r²SCAN run on OsSc2 (I4/mcm) finished: magnetization M = 0.00 μB per atom
r²SCAN run on Zn11K8GeS16 (C2) finished: bulk modulus K = 30 GPa
r²SCAN run on Mo2MgSi2(3 1 0) slab (P4/mbm) finished: γ_surf = 2.21 J m-2
r²SCAN+rVV10 run on Ba2Sn2Bi (Cmmm) finished: magnetization M = 0.00 μB per atom
RPBE run on Sn2RuSr(0 1 0) slab (Cmcm), slab: large finished: energy of hydrogen adsorption with the revised Perdew–Burke–Ernzerhof (RPBE) functional = -0.13 eV, DFT-RPBE CH3 adsorption energy = 0.81 eV, difference in adsorption energy (H minus CH3) calculated with the RPBE functional = -0.94 eV
revTPSS run on Al4Cu2Rh3 (I4/mmm) finished: E_form = -0.79 eV atom⁻¹
r²SCAN run on ZnSiS3(1 1 0) slab (C2/m) finished: γ_surf = 0.18 J m-2
r²SCAN+rVV10 run on SrHfGe2O7 (C2) finished: bulk modulus K = 118 GPa
HSE run on Bi2CrV2WO14 (P-1) finished: calculated direct band gap = 2.47 eV, calculated energy gap including spin-orbit interaction = 2.34 eV
r²SCAN+D4 run on Sb2Te3 (C2/m) finished: calculated bandgap = 0.42 eV [measured: Sb2Te3 (rhombohedral, R-3m): band gap = 0.3 eV]
r²SCAN run on LaFe9Si4 (I4/mcm), (103) surface finished: γ_surf = 1.95 J m-2
r²SCAN run on PdCa2C6 (P-6m2) finished: mean atomic volume = 14.4 Å³ per atom
r²SCAN run on Mg3Si2Te6 (P-31c), (0001) surface finished: γ_surf = 0.29 J m-2
r²SCAN run on Be2Cu3Th3Si (P-62m) finished: maximum on-site magnetic moment = 0.11 μB, net magnetization = 0.08 T, Fermi-level spin polarization magnitude = 10 %
HSE06 with spin-orbit coupling where it matters, averaged at 300 K, over all directions run on Be2ZnSe3 (Imm2) finished: HSE06 mean hole effective mass mh* = 0.51 m₀
HSE run on GeSi2N4 (P63/m) finished: calculated bandgap = 5.01 eV
r²SCAN+D4 run on MoS2 (C2/m) finished: density = 4.88 g/cm³, formation energy ΔEcp relative to the most competing phases = 182 meV atom⁻¹, electronic DOS g(EF) = 0.35 per eV per atom [measured: MoS2 (hexagonal, molybdenite, P63/mmc): density = 5.06 g/cm³ (288 K)]
r²SCAN run on orthorhombic perovskite VCaO3(1 2 1) slab finished: work function Φ = 4.19 eV
r²SCAN+rVV10 run on Ir2Zn (P-3m1) finished: magnetization M = 0.00 μB per atom
r²SCAN run on GeSi38BC39As (P1) finished: E_form = -0.25 eV atom⁻¹
HSE run on LiSn2O3(OH)3 (Cm) finished: calculated bandgap = 4.86 eV
HSE run on ZnSbO3Cl (R-3) finished: calculated bandgap = 1.66 eV
r²SCAN+rVV10 run on MoSn7Cd8Cu16Te24Se8 (Cm) (remark: the magnetic order is undecided) finished: maximum on-site magnetic moment = 1.38 μB, net magnetization = 0.01 T, energy gain of the FM state over the most stable alternative spin configuration = 0.0 meV per magnetic atom
HSE run on WSrBaO5 (Pnma) finished: calculated direct band gap = 4.30 eV